r²SCAN+rVV10 predicts that an isolated slab with 6 metal-atom layers built from bulk ferroelectric Pca21 Hf$_{0.5}$Zr$_{0.5}$O$_2$ in the (100) orientation (polar axis c, Hf and Zr in alternate planes, at +3% biaxial strain, bare) (remark: not checked against measurements; it may have no barrier to the lower form; only metastable) has a relative polar displacement (film center/bulk, along P$_{bulk}$) of 84 %, an abs. IP polar displacement, cations vs. anions, film center of 0.229 Å and a cation off-centering with respect to the anion sublattice in the middle of the film, toward the positive face of 0.008 Å.